tetragonal HfSiO4 (I41/amd), arsenic substitutional on oxygen (AsO) | DD-RSH-CAM (remark: an unsure finite-size correction; this method missed its lab check) | trap level Et − Ev (3+/5+): 3.77 eV | trap depth Ec − Et (3+/5+): 5.09 eV